First-principles data

Compound & Space group & System & Functional & Remark & Result & measured \\
\hline
LiZnP (lithium zinc phosphide) & F-43m & - & DFT (r2SCAN) & - & unit-cell parameter a 5.702 angstrom; volumetric mass density 3.700 g cm⁻³; average nearest-neighbor distance 2.469 angstrom & a = 5.779 Å (MgAgAs type) \\
ordered In$_{0.2}$Ga$_{0.8}$P & Imm2 & - & DFT (r2SCAN) & - & volume per atom 21.3 Å³/atom & - \\
Ir-Li-Al compound Ir$_{5}$LiAl$_{4}$ & P4/mmm & on the lattice of Ir5ZnAl4 & DFT (r2SCAN) & - & bulk resistivity at room temperature 3.3 μΩ-cm & - \\
Ti-Ta-Al compound TiTaAl$_{2}$ & Cmmm & - & DFT-PBEsol & - & volume per atom 16.0 Å³/atom & - \\
AlGeSb & P-3m1 & - & HSE12s+SOC & - & theoretical band gap 0.00 eV & - \\
YHI2 & P63/mmc & - & rVV10 & - & hole eff. mass (directional harmonic avg.) 1.690 m₀; modulus of rigidity (Hill average) 15.50 GPa; Young's modulus (Voigt–Reuss–Hill average) 39.35 GPa; c$_{11}$ 80.31 GPa; c$_{12}$ 22.74 GPa & - \\
Ba$_{2}$Sn$_{3}$O$_{8}$ (barium tin oxide) & C2/m & - & rigid-ion Morse (force field) & without LO-TO splitting & highest optical phonon frequency at Γ 739 cm^-1 & - \\
LaLuAg$_{2}$O$_{2}$ (lanthanum lutetium silver oxide) & Imma & - & DFT (r2SCAN) & - & heat of formation -2.13 eV atom⁻¹ & - \\
Sr-Pt-Ga compound SrPtGa & P-6m2 & - & DFT-PBEsol & - & bulk resistivity at room temperature 23.3 μΩ-cm & - \\
Zr$_{3}$CN$_{2}$ & Immm & - & DFT (r2SCAN) & - & heat of formation -1.70 eV atom⁻¹ & - \\
CsRbTe (cesium rubidium telluride) & F-43m & - & DFT-PBEsol & - & average electron effective mass 0.31 m₀ & - \\
Ba-Ca-La-Cu compound BaCaLa$_{2}$Cu & P4/mmm & - & optB88-vdW & - & volume per atom 37.6 Å³/atom & - \\
SrSnSSe & P4/mmm & - & PET-MAD-S 1.6 (machine-learned potential) & - & heat of formation -1.41 eV atom⁻¹ & - \\
Ra2MgSeO6 & Fm-3m & - & PET-MAD-S 1.6 (machine-learned potential) & - & modulus of rigidity (Hill average) 85.89 GPa; Young's modulus (Voigt–Reuss–Hill average) 207.9 GPa; c$_{11}$ 193.6 GPa; c$_{12}$ 82.69 GPa; c$_{44}$ 115.2 GPa; ν$_{H}$ 0.210 & - \\
CdGaSbSe & R3m & - & DFT-PBEsol & without LO-TO splitting & highest optical phonon frequency at Γ 223 cm^-1 & - \\
GaAl2N3 & Imm2 & - & DFT (LDA) & - & volume per atom 10.7 Å³/atom & - \\
Zn$_{2}$Cd$_{3}$SeS$_{4}$ & Cm & - & DFT (LDA) & - & heat of formation -0.71 eV atom⁻¹ & - \\
VIrSi & F-43m & - & hybrid DFT (HSE06) & - & heat of formation -0.83 eV atom⁻¹ & - \\
Ca-Y-Pd-Au compound CaYPd$_{6}$Au$_{4}$ & Immm & - & MACE-MPA-0 (machine-learned potential) & - & Debye temperature derived from elastic moduli 244.3 K & - \\
In2Ga2AlAs4P & Cm & - & DFT (r2SCAN) & doubtful & orientationally averaged electronic relative permittivity ε$_{r}$,∞ 10.68; n$_{∞}$ (orientational average) 3.269 & - \\
Ga$_{3}$Al$_{4}$As$_{7}$ (gallium aluminum arsenide) & R3m & - & PET-MAD-S 1.6+D3(BJ) (machine-learned potential) & - & heat of formation -0.53 eV atom⁻¹ & - \\
Hf2GeS4Se2 & Cm & - & SevenNet-0+D3(BJ) (machine-learned potential) & without LO-TO splitting & highest optical phonon frequency at Γ 311 cm^-1 & - \\
V-Pb compound V$_{2}$Pb & I4/mmm & on the lattice of Ta2Pb & r2SCAN+SOC & - & theoretical band gap 0.00 eV & - \\
Ti6Si2C & P4/mmm & - & hybrid DFT (HSE06) & without LO-TO splitting & highest optical phonon frequency at Γ 735 cm^-1 & - \\
NaAlSnTe4 & I-4 & - & MS1 & - & hole eff. mass (directional harmonic avg.) 1.187 m₀ & - \\
LaZrCu2Ga2 & P-6m2 & - & DFT-PBEsol & - & c$_{33}$ 122.3 GPa; c$_{44}$ 41.60 GPa; isotropically averaged Drude plasma energy 2.892 eV; basal-plane Drude plasma energy ħω_p 3.135 eV; ρ$_{0λ}$ averaged over transport directions 16.78 10⁻¹⁶ Ω m²; (ρλ)_ab 17.70 10⁻¹⁶ Ω m² & - \\
Rb$_{2}$Au$_{2}$SeS$_{3}$ & Amm2 & - & DFT-PBEsol & - & bulk elastic modulus 25 GPa & - \\
Sr-Co-Pb compound SrCo$_{2}$Pb$_{2}$ & I4/mmm & - & DFT-PBEsol & - & DOS near E$_{F}$ (about ±0.2 eV) 0.718 states/eV per atom; modulus of rigidity (Hill average) 23.83 GPa; Young's modulus (Voigt–Reuss–Hill average) 64.12 GPa; c$_{11}$ 98.19 GPa; c$_{12}$ 46.84 GPa; c$_{13}$ 59.33 GPa & - \\
ordered Mg$_{0.5}$Zn$_{0.5}$O & C2/m & at 2.5 GPa & DFT (r2SCAN) & - & longest Zn bond length in the first coordination shell 2.129 angstrom; volume strain ε$_{V}$ -1.325 % & - \\
NaLiSrBr₄ & Cm, #8 & - & DFT (r2SCAN) & - & volume per atom 31.5 Å³/atom & - \\
GaAlNP & P3m1 & +4.5% uniaxial strain along [0001] & DFT (r2SCAN) & - & unit-cell parameter a 3.481 angstrom; length of lattice vector c 6.060 angstrom; volumetric mass density 3.700 g cm⁻³; average nearest-neighbor distance 2.058 angstrom; shortest center-to-vertex distance in the P coordination polyhedron 2.279 angstrom; longest P bond length in the first coordination shell 2.417 angstrom & - \\
V4In3 & P6/mmm & on the lattice of Ti4In3 & DFT-PBEsol & - & mean first-shell distance ⟨R⟩ for the V site 3.049 angstrom & - \\